Calculated properties

| crystal | space group | system | method | remark | result |
|---|---|---|---|---|---|
| parallel bilayer of InSe in AbbA AbbA stacking | - | site order: bottom to top, uppercase = anion | optB86b-vdW | not checked against measurements; sensitive to the choice of valence shells | energy difference ΔE from the AbbA BccB stacking order 92.67 meV per unit cell; van der Waals gap (distance between facing atomic planes) 3.765 angstrom |
| amorphous SiCN:H with a hydrogen content of 39 at.% (simulation cell Si$_{36}$N$_{22}$C$_{28}$H$_{54}$) | - | reaction Si-CH3 + HF → Si-F + CH4 of one molecule with one Si-CH3 bond, mean value for 3 representative bonds | r2SCAN on r2SCAN+rVV10 geometries | barely checked against measurements; the glass is a bond-switching model; probably about 0.2 eV too low, to judge by coupled cluster on molecules | barrier height ΔE‡ relative to the infinitely separated molecule and glass 1.56 eV; activation barrier ΔE‡ referenced to the molecule's most stable precursor state at the bond 1.69 eV |
| Al(CH$_{3}$)Cl$_{2}$_ads → Al(CH$_{3}$)Cl_ads + Cl_ads on aluminum-terminated Al$_{3}$Ti(110) | - | - | harmonic transition-state theory on r2SCAN+rVV10//rev-vdW-DF2 | the same calculation in rev-vdW-DF2 missed its lab check on barriers | 200 °C forward rate constant, log10(k/s⁻¹) 10.1; 300 °C forward rate constant, log10(k/s⁻¹) 10.5; 400 °C forward rate constant, log10(k/s⁻¹) 10.9; lg(k$_{rev}$/s⁻¹) at 300 °C, site-normalised, unit coverages 12.1; log10 of the reaction probability per incident gas molecule at 300 °C 0.0 |
| CuAu-ordered Ga$_{0.5}$Al$_{0.5}$As | P$\bar{4}$m2, No. 115 | platinum dopant on an aluminum site (Pt$_{\mathrm{Al}}$), atomically ordered alloy | DD-RSH-CAM | - | distance between Pt and its nearest neighbor As in the +1 charge state 2.40 angstrom; platinum displacement from the lattice site in the +1 charge state 0.20 angstrom; distance between Pt and its nearest neighbor As in the 0 charge state 2.41 angstrom; platinum displacement from the lattice site in the 0 charge state 0.17 angstrom; distance between Pt and its nearest neighbor As in the -1 charge state 2.43 angstrom; platinum displacement from the lattice site in the -1 charge state 0.16 angstrom |
| clean (100)-oriented TiN surface | - | reaction [C4H10N]* + Ru(tmm)(CO)3 → [C4H10N]Ru(tmm)(CO)2* + CO (Ru(tmm)(CO)3 = tricarbonyl(trimethylenemethane)ruthenium) at a full inhibitor layer of butylamine (bound by BuNH2 → C4H10N* + ½ H2; 5.6 per nm²), less one molecule per cell,, in-plane cell area 1.78 nm² | rev-vdW-DF2//r2SCAN+rVV10 | not checked against measurements; a higher saddle may lie on the way; a spectator ligand has slipped on or left its metal; an unconfirmed saddle | energy of the transition state with respect to the separated reactants 1.95 eV |
| solid Zn(tmeda)(C3F5O2)(Et) (C3F5O2 has SMILES O=C([O-])C(F)(F)C(F)(F)F) | - | molecular crystal, space group P21/c, Z = 4 in the primitive cell | rev-vdW-DF2 | - | intermolecular d$_{min}$(Zn···C) 4.16 angstrom |
| RP Ca$_{2}$SnO$_{4}$ | - | stress-free, space group Pbca, the ideal Ruddlesden-Popper cell's axes a ≤ b | PBEsol | the same calculation in r2SCAN+rVV10 missed its lab check | soft TO mode frequency for E ∥ a 235 cm⁻¹; soft-mode frequency along the b axis 235 cm⁻¹; c-axis soft-mode frequency 197 cm⁻¹; fractional soft-mode contribution to ε$_{ion}$ along a 0.10; fraction of the b-axis ionic permittivity due to the soft mode 0.10; soft-mode fraction of the ionic dielectric constant along c 0.38 |
| F⁻ formation from gas-phase GaF by electron attachment with loss of atomic Ga | - | - | CCSD(T)//ωB97X-D3(BJ) | not checked against measurements | reaction threshold energy from thermochemistry at 0 K 2.65 eV |
| fluorine incorporated in place of oxygen in an amorphous In-Ga-O network (In-to-Ga ratio of 2 to 1) | - | original local environment of the O site: 2 Ga at 1.85 and 2.23 Å, 2 In at 2.17 and 2.18 Å | DD-PBE0 | a learned potential made the glass; not checked against measurements; one site in one model | transition level (+1/-1) below E$_{c}$ -0.55 eV |
| gold | - | ruthenium–vacancy pair (V$_{\mathrm{Au}}$–Ru$_{\mathrm{Au}}$), in the most stable geometry along its diffusion pathway | RPBE | - | site-projected magnetic moment at the solute, μ$_{solute}$ 1.2 μ_B; defect-induced change in total magnetic moment 1.4 μ_B |
| C | Fd-3m | Cl on C's site, charge +2, 1 unpaired electron, no free-carrier scattering, 1e20 defects/cm³ | PBEsol (partly with r2SCAN force constants) + T-matrix and Boltzmann transport | the same calculation in r2SCAN missed its lab check on dopants that give free carriers; leaves out scattering by the defect's spin or reorientation; from a small supercell, whose images affect the defect strongly; the force constants are rough | mean inverse phonon lifetime at 4 THz from defect-induced force-constant changes alone 21 ns⁻¹; mean inverse phonon lifetime at 6 THz from defect-induced force-constant changes alone 400 ns⁻¹; mean inverse phonon lifetime at 8 THz from defect-induced force-constant changes alone 58 ns⁻¹; mean inverse phonon lifetime at 12 THz from defect-induced force-constant changes alone 95 ns⁻¹; mean inverse phonon lifetime at 16 THz from defect-induced force-constant changes alone 170 ns⁻¹; mean inverse phonon lifetime at 24 THz from defect-induced force-constant changes alone 110 ns⁻¹ |
| a-In–Ga–Zn–O with cation ratio In:Ga:Zn = 10:1:1 | - | O atom (bonded to 2 In and 1 Zn; to 3 In and 1 Zn without the defect; 2.68 Å from the defect) at interstitial H (charge -1; as a hydroxyl; nearest metals Zn at 2.5 Å, In at 2.6 Å, In at 2.6 Å, In at 3.0 Å and In at 3.3 Å) | HSE06 on r2SCAN geometries | such values missed their lab check; a learned potential made the glass; it may ionize in a larger cell; metals trap two of the electrons, and in HSE06 such forms are almost never as stable as charge +1 | ¹⁷O QCC (C_Q) 3.38 MHz |
| LuCuAs$_{2}$ | P4/nmm, No. 129 | r²SCAN geometry | LAK | - | mean Fermi velocity v$_{F}$ 12.1 ×10⁵ m/s |
| gas-phase dissociative electron attachment e⁻ + GeMe2Br2 → GeMe2Br + Br⁻ | - | - | r2SCAN-D4//ωB97X-D3(BJ) | not checked against measurements | reaction threshold energy from thermochemistry at 0 K 0.27 eV |
| Pbca-phase ZrO$_{2}$:Si (Si on 3.12% of cation sites) containing uncompensated vacancies on 3.12% of O sites | - | σ = 0, single SQS configuration, Zr$_{31}$SiO$_{62}$ | HSE06 on r2SCAN+rVV10 geometries | not checked against measurements | total energy relative to the ferroelectric orthorhombic phase (Pca21) -11.9 meV per formula unit |
| first transition state in the aqueous cleavage of the Si-O bond of Si(CH3)(OH)2-OH (a cluster model of a low-k organosilicate) by HF | - | 3 further explicit waters, etchant at 1 mol/L, associative path; at this point: Si-F forms and H transfer | B3LYP-D4/C-PCM | - | Si–O_LG distance (LG: leaving group) 1.676 angstrom; absolute value of the imaginary frequency 227 cm⁻¹; forming Si–F bond distance 2.217 angstrom; angle θ between the incipient bond and the bond to the leaving group (LG) 80 deg |
| gaseous Pd(hfac) | - | name: (hexafluoroacetylacetonato)palladium | ωB97X-D3(BJ) | - | q$_{Hirshfeld}$(Pd) 0.53 e; Hirshfeld charge on the hexafluoroacetylacetonato ligand -0.53 e; Hirshfeld spin population on the Pd atom 0.84; Hirshfeld spin population on the hexafluoroacetylacetonato ligand 0.16 |
| polar orthorhombic (space group No. 29) HfO$_{2}$ co-substituted with Al (12.5% of cation sites) and Ge (6.25% of cation sites) plus compensating O-site vacancies (3.12% of O sites) | - | σ = 0, single SQS configuration, Hf$_{26}$Al$_{4}$Ge$_{2}$O$_{62}$ | r2SCAN+rVV10 | the polar phase is strongly distorted | volume/cation 32.39 Å3; mean polar displacement of the anions from their fluorite sites 0.147 angstrom |
| bare W(110) surface | - | O atom (in C2H4O; bonded to H and C, and to W of the surface) of reacted acetic acid (split into C2H4O (on W) and O (on W)), adsorption density 0.88 nm⁻² | PBEsol ΔSCF on r2SCAN+rVV10 geometries | its lab check passed, but had no case like this; other products may be lower | BE(O 1s) relative to the Fermi edge with single-line experimental calibration 532.95 eV |
| the gas-phase dissociative ionization e⁻ + C2HCl3 → CCl2CCl + H⁺ + 2 e⁻ | - | parent molecule: trichloroethylene | B2GP-PLYP-D3(BJ)//ωB97X-D3(BJ) | this method's mean absolute error is over its lab check's limit | reaction threshold energy from thermochemistry at 0 K 18.24 eV |
| theta-copper dialuminide | - | - | r2SCAN + Boltzmann transport | this method missed its lab check | EMFP at 295 K, ∥ a (ρλ product / phonon-limited resistivity) 15.3 nm; c-axis electron mean free path at 295 K, ρλ/ρ$_{ph}$ 13.0 nm; current-weighted electron mean free path along the a axis at 295 K 16.8 nm; current-weighted electron mean free path along the c axis at 295 K 14.6 nm |
| AlMe adsorbed on hydroxylated α-Al2O3(0001), with 15.3 bridging OH per nm² | - | coverage 0.73 per nm², intact | r2SCAN+rVV10 | at best metastable, as a reacted form is lower in r2SCAN+rVV10; a bond of the surface opens | net atoms-in-molecules (Bader) charge on the adsorbate 0.32 e; adsorption-induced vacuum level shift 1.38 eV |
| boron carbide | Cm, No. 8 | interstitial aluminum atom (Al$_{\mathrm{i}}$) | r²SCAN | the spin is unsure; a lower state may be missing | Al local moment for q = -2 (PAW sphere) 0.07 μ_B |
| dissociation of adsorbed Al(C$_{2}$H$_{5}$)$_{3}$F into adsorbed Al(C$_{2}$H$_{5}$)$_{2}$F and C$_{2}$H$_{5}$ on the Al-terminated Al$_{3}$Ta(110) surface | - | - | rev-vdW-DF2 | this method missed its lab check | transition-state energy relative to the adsorbed reactant 0.53 eV |
| (11$\bar{2}$1) boundary between twin-related grains of WC-type TaN | - | - | PBEsol + Landauer transport | the same calculation in r2SCAN missed its lab check on pure metals' clean boundaries; sensitive to the cell, as the crystal has few channels | area-normalized resistance 45.7 fΩ m²; electron reflection coefficient R (mean) 66.4 %; ballistic Landauer conductance per unit area 0.01451 ×10¹⁵ S/m² |
| hydrolysis of the Si–O bond of Si(CH$_{3}$)$_{2}$(OH)-OSi(OH)$_{3}$ (a low-k organosilicate cluster model) in aqueous solution | - | 3 further explicit waters, in pure water, a second alternative to the lowest path found, associative path | ωB97M-V/SMD//B3LYP-D4 | this method missed its lab check | largest free energy barrier at 25 °C measured from the reactants or any preceding minimum 140.2 kJ/mol |
| an O vacancy near the interface of amorphous HfO2 on amorphous InGaZn4O7 | - | 2.9 Å into the amorphous InGaZn4O7 from interface 2, at a site bonded to 1 Ga + 3 Zn | HISS | one site in one model; a metastable level in HSE06; the glass itself may hold the carrier; the same calculation in HSE06 missed its lab check | ε(+1/0) − E$_{VBM}$, a-InGaZn$_{4}$O$_{7}$ 3.39 eV |
| Si$_{2}$H$_{6}$ on a (2×1)-O overlayer at threefold hollows on Mo(110), θ_O = 1/2 ML | - | molecular adsorbate, areal density 0.89 nm⁻² | r2SCAN+rVV10 | not checked against measurements; partly dissociated, with a bond stretched by over 18% | E$_{ad}$ (negative values indicate attraction to the surface) -1.86 eV |
| NiAl(110) (clean surface) | - | surface Ni atom (bonded to 6 Al and 4 Ni, and to Al of the adsorbate; 0.2 Å below the adsorbate-free surface's top heavy atom; one of 2 alike) beside intact adsorbed AlEt3, adsorption density 1.08 nm⁻² | r2SCAN+rVV10 | - | shortest Ni–Al bond 2.37 angstrom; length of the longest nickel–aluminum bond 2.54 angstrom; smallest bond length d(Ni–Ni) 2.71 angstrom; longest Ni-Ni bond distance 2.94 angstrom; length of the Ni-Al bond to the adsorbed species 2.69 angstrom |
| a-In–Ga–Zn–O with cation ratio In:Ga:Zn = 5:1:6 | - | O atom (bonded to 2 In and 2 Zn at 1.90 to 2.21 Å), undefected host, quenched structure no. 4 | r2SCAN with semicore states | such values missed their lab check; a learned potential made the glass | ¹⁷O QCC (C_Q) 1.18 MHz |
| pristine Cu(111) | - | full inhibitor layer of 1,3-dimethylimidazol-2-ylidene (bound by IMe → C5H7N2* + ½ H2), A = 1.48 nm², θ = 3.4 molecules nm⁻² | optB88-vdW//r2SCAN+rVV10 | r2SCAN+rVV10 missed its lab check on layers' densities and losses | mean energy of reaction per molecule -0.81 eV; reaction energy for re-adsorption of the most weakly bound molecule -0.43 eV |
| KTaO$_{3}$ perovskite | - | (001) film at +2% biaxial strain, space group Amm2, pseudocubic axes a ≤ b, single domain at 0 K and fixed strain | r2SCAN+rVV10 with PBEsol's Born charges and ε∞ | this method missed its lab check; the cell is polar, so this may be a frozen ferroelectric's response; the soft mode is very sensitive to the pseudopotentials | static relative permittivity ε$_{r}$ (lowest principal value) 33.1; intermediate principal component of the diagonalized static dielectric tensor 47.2; largest eigenvalue of the static dielectric tensor 49.9 |